DFT results

[HSEsol] CsCl-type LaIn in Pm-3m: electronic DOS in a window of about ±0.2 eV centered on the Fermi energy = 0.348 states/eV per atom, Fermi velocity averaged over the Fermi surface = 4.484 10⁵ m/s